At the rev-vdW-DF2//r2SCAN+rVV10 level, tricarbonyl(1,3-cyclohexadiene)ruthenium adsorbed on a full inhibitor layer of acetylacetone (enol) (bound by Hacac → C5H7O2* + ½ H2; 2.5 per nm²), less one molecule per cell, on Ru(0001) (clean surface) (1.57 nm² surface unit cell) (remark: not checked against measurements) shows a molecular ΔE_ads (negative for binding) of -2.61 eV.
According to rev-vdW-DF2//r2SCAN+rVV10, MoCl5 adsorbed on a full inhibitor layer of pinacolborane (bound by HBpin + H* → BC6H12O2* + H2; 2.8 per nm²), less one molecule per cell, on amorphous SiO₂ with 4.1 OH/nm² (1.45 nm² surface unit cell) (remark: not checked against measurements; one patch of a glass that a learned potential made; the slab has a lower form) has a molecular ΔE_ads (negative for binding) of -0.66 eV.
At the rev-vdW-DF2//r2SCAN+rVV10 level, methoxo(methyl)bis(methylcyclopentadienyl)hafnium adsorbed on amorphous MoO₃ surface bearing 4.1 OH groups per square nanometer, a model of the native oxide on Mo metal (1.46 nm² surface unit cell) (remark: not checked against measurements; a lower, reacted state exists; an electron probably moves on adsorption; one patch of a glass that a learned potential made) shows a molecular ΔE_ads (negative for binding) of -0.96 eV.
At the optB88-vdW//r2SCAN+rVV10 level, isopropoxodimethylaluminium adsorbed on W(110) (clean surface) (1.13 nm² surface unit cell) (remark: not checked against measurements) shows a molecular ΔE_ads (negative for binding) of -2.58 eV.
According to r2SCAN+rVV10, tricarbonyl(trimethylenemethane)ruthenium adsorbed on a full inhibitor layer of trimethoxy(propyl)silane (bound by Si(nPr)(OMe)3 + H* → SiC5H13O2* + CH4O; 2.5 per nm²) on amorphous HfO₂ with 6.7 OH/nm² (1.19 nm² surface unit cell) (remark: not checked against measurements; one patch of a glass that a learned potential made) has a molecular ΔE_ads (negative for binding) of -0.54 eV.
According to r2SCAN+rVV10, pivalic acid adsorbed on amorphous Al₂O₃ with 7.2 OH/nm² (1.11 nm² surface unit cell) (remark: not checked against measurements; includes a surface proton's move; one patch of a glass that a learned potential made; the slab has a lower form) has a molecular ΔE_ads (negative for binding) of -1.61 eV.
At the RPBE//r2SCAN+rVV10 level, butyltrihydroxysilane adsorbed on bare TiN(100) (1.16 nm² cell) (remark: not checked against measurements) shows a molecular ΔE_ads (negative for binding) of 0.21 eV.
According to r2SCAN+rVV10, RuO4 adsorbed on a full inhibitor layer of CF3COOH (bound by CF3COOH + NH2* → C2O2F3* + NH3; 3.4 per nm²), less one molecule per cell, on amorphous Si₃N₄ surface with 4.3 NH₂ nm⁻² and 4.3 NH nm⁻² (1.16 nm² surface unit cell) (remark: not checked against measurements; one patch of a glass that a learned potential made; the slab has a lower form) has a molecular ΔE_ads (negative for binding) of -0.61 eV.
At the optB88-vdW//r2SCAN+rVV10 level, MoCl5 adsorbed on hydroxylated m-ZrO₂(-111) with 4.5 × 10¹⁴ bridging OH/cm² (1.33 nm² surface unit cell) (remark: not checked against measurements; includes a rearrangement of the surface) shows a molecular ΔE_ads (negative for binding) of -3.00 eV.
According to r2SCAN+rVV10, methanesulfonic acid adsorbed on Cu(111) (clean surface) (0.88 nm² surface unit cell) has a molecular ΔE_ads (negative for binding) of -0.71 eV.
At the optB88-vdW//r2SCAN+rVV10 level, H2 adsorbed on N-MoCl₄* on AlN(0001) (surface Al terminated by 75% NH₂ and 25% NH₃), formed by reaction of MoCl₅ with N-H* and elimination of HCl (1.00 nm² surface unit cell) (remark: not checked against measurements; the polar slab has an unscreened field; the precursor's own reaction is doubtful) shows a molecular ΔE_ads (negative for binding) of -0.02 eV.
At the rev-vdW-DF2//r2SCAN+rVV10 level, MoO2Cl2 adsorbed on a full inhibitor layer of trimethoxy(propyl)silane (bound by Si(nPr)(OMe)3 → SiC6H15O3* + ½ H2; 1.8 per nm²), less one molecule per cell, on bare Pt(111) (1.67 nm² cell) (remark: not checked against measurements) shows a molecular ΔE_ads (negative for binding) of -1.50 eV.